First-principles data

formula & symmetry & case & experimental value & theory & remark & calculated band gap [eV] \\
\hline
Ag2HgGeSOTe2 & P1 & +0.5% biaxial strain in the (001) plane & - & hybrid DFT (HSE06) & - & 0.3 \\
MgZn2 & C2/c & +1% biaxial strain in the (001) plane & unstrained MgZn2 (P63/mmc): band gap = 0 eV (metallic, no gap) & WC & - & 0.0 \\
Ag2O3 & Fdd2 & - & - & LAK & - & 0.8 \\
Ag$_{6}$AsPO$_{8}$ & #146 & biaxial ε$_{∥}$ = -3%, (10$\bar{1}$0) plane & - & evGW0@r²SCAN & doubtful: the cells may differ in a second way, such as a distortion that only some of them made, so their differences needn't come from the stated change & 1.7 \\